decomposition of surface-bound H2O2 to 2 surface-bound OH fragments on the Mo(110) facet by r2SCAN+rVV10//rev-vdW-DF2 (remark: the same calculation in rev-vdW-DF2 missed its lab check; no saddle, as the path falls straight to the products; a reactant or product has no intact minimum) → barrier along the proposed path, relative to the gas-phase reactant -2.03 eV